DFT results

1. La<sub>3</sub>PbO in Pm-3m: r²SCAN volume per atom 26.2 Å³ per atom
2. SmPtGe in Pnma: r²SCAN volume per atom 20.2 Å³ per atom
3. ZnPtV<sub>2</sub>O<sub>8</sub> in C2/m: r²SCAN volume per atom 12.2 Å³ per atom
4. BiZnO<sub>2</sub>Cl in P2<sub>1</sub>/m, (100) slab: band alignment in G0W0 (on r2SCAN's bands) IP (G0W0) 8.21 eV, EA (G0W0, most stable surface) 2.98 eV